DFT results

r²SCAN predicts that PaCo5H2 [Cmmm] has a total magnetic moment per atom of 0.79 μB/atom. r²SCAN gives LuIn3O6 [R3] a total magnetic moment per atom of 0.00 μB/atom. r2SCAN+rVV10 predicts that SrZn4Te5 [P213] has a total magnetic moment per atom of 0.00 μB/atom. r²SCAN gives La2SmInSbAs2 [P4/nmm] (remark: 4f moments left out) a total magnetic moment per atom of 0.00 μB/atom.